{"compound": "WPt2Se6", "system": "sheet, on the lattice of WPt2S6", "method": "GGA-PBE", "workfunction [eV]": 4.38}
{"compound": "VSnSe4", "system": "freestanding sheet, uniaxial strain of +2% parallel to the shortest primitive vector, no Poisson relaxation", "method": "GGA-PBEsol", "workfunction [eV]": 5.47}
{"compound": "Ta4WS10", "system": "sheet", "method": "GGA-PBEsol", "workfunction [eV]": 5.89}
{"compound": "HfNbTe4", "system": "freestanding sheet", "method": "WC", "workfunction [eV]": 4.63}